Simulation summary

Crystal & Symmetry & Method & Result \\
\hline
tetragonal MgMnRhCu & I$\bar{4}$m2, #119 & DFT (r2SCAN) & C$_{11}$ 182 GPa; C$_{12}$ 70.2 GPa; C$_{13}$ 115 GPa; C$_{33}$ 142 GPa; C$_{44}$ 93.0 GPa; C$_{66}$ 59.2 GPa \\
triclinic BaGeO$_{3}$ & P$\bar{1}$, #2 & DFT (r2SCAN) & C$_{44}$ 21.5 GPa; C$_{55}$ 15.6 GPa; C$_{66}$ 18.5 GPa; C$_{14}$ -3.9 GPa; C$_{15}$ 9.4 GPa; C$_{16}$ -3.4 GPa \\
triclinic Nb$_{2}$F$_{13}$ & P$\bar{1}$, #2 & r2SCAN+rVV10 & C$_{24}$ 4.3 GPa; C$_{25}$ 0.4 GPa; C$_{26}$ -4.1 GPa; C$_{34}$ 3.8 GPa; C$_{35}$ -3.8 GPa; C$_{36}$ 6.5 GPa \\
tetragonal Ba$_{2}$SeF$_{2}$ & I4/mmm, #139 & r2SCAN+rVV10 & C$_{11}$ 95.4 GPa; C$_{12}$ 20.7 GPa; C$_{13}$ 31.1 GPa; C$_{33}$ 83.5 GPa; C$_{44}$ 17.2 GPa; C$_{66}$ 18.3 GPa \\
orthorhombic BaPd$_{3}$Si & Imma, #74 & DFT (r2SCAN) & C$_{11}$ 129 GPa; C$_{12}$ 66.0 GPa; C$_{13}$ 83.1 GPa; C$_{22}$ 131 GPa; C$_{23}$ 88.4 GPa; C$_{33}$ 114 GPa \\
orthorhombic NaErGeO$_{4}$ & Pnma, #62 & DFT (r2SCAN) & C$_{11}$ 178 GPa; C$_{12}$ 65.4 GPa; C$_{13}$ 74.9 GPa; C$_{22}$ 162 GPa; C$_{23}$ 60.0 GPa; C$_{33}$ 176 GPa \\
Cu6TaNbS8 & P-4m2 & DFT (r2SCAN) & C$_{11}$ 76.9 GPa; C$_{12}$ 36.6 GPa; C$_{13}$ 14.7 GPa; C$_{33}$ 98.8 GPa; C$_{44}$ 20.2 GPa; C$_{66}$ 42.1 GPa \\
YbMgAu & Pnma & DFT (r2SCAN) & C$_{44}$ 35.8 GPa; C$_{55}$ 22.3 GPa; C$_{66}$ 36.4 GPa \\
cubic Pb$_{3}$SnTe$_{4}$ & Pm$\bar{3}$m, #221 & r2SCAN+rVV10 & C$_{11}$ 127 GPa; C$_{12}$ 4.2 GPa; C$_{44}$ 15.9 GPa \\
triclinic C$_{5}$H$_{8}$NO$_{8}$PSr$_{2}$ & P$\bar{1}$, #2 & r2SCAN+rVV10 & C$_{44}$ 19.8 GPa; C$_{55}$ 10.1 GPa; C$_{66}$ 28.8 GPa; C$_{14}$ 1.0 GPa; C$_{15}$ 5.4 GPa; C$_{16}$ 4.2 GPa \\
monoclinic YSc$_{5}$ & Cm, #8 & DFT (r2SCAN) & C$_{46}$ -1.0 GPa \\
tetragonal Ni$_{9}$Al$_{2}$Si & P4/mmm, #123 & DFT (r2SCAN) & C$_{11}$ 297 GPa; C$_{12}$ 171 GPa; C$_{13}$ 172 GPa; C$_{33}$ 298 GPa; C$_{44}$ 151 GPa; C$_{66}$ 150 GPa \\
monoclinic C$_{8}$H$_{13}$N$_{2}$O$_{5}$P & Pc, #7 & r2SCAN+rVV10 & C$_{46}$ -0.4 GPa \\
orthorhombic MgCrBO$_{4}$ & Pnma, #62 & r2SCAN+U & C$_{11}$ 257 GPa; C$_{12}$ 101 GPa; C$_{13}$ 97.3 GPa; C$_{22}$ 304 GPa; C$_{23}$ 123 GPa; C$_{33}$ 403 GPa \\
cubic Ti$_{6}$Ni$_{7}$Zn$_{16}$ & Fm$\bar{3}$m, #225 & DFT (r2SCAN) & C$_{11}$ 176 GPa; C$_{12}$ 117 GPa; C$_{44}$ 79.8 GPa \\
monoclinic ThWO$_{4}$(TeO$_{3}$) & P2$_{1}$/c, #14 & DFT (r2SCAN) & C$_{46}$ -0.2 GPa \\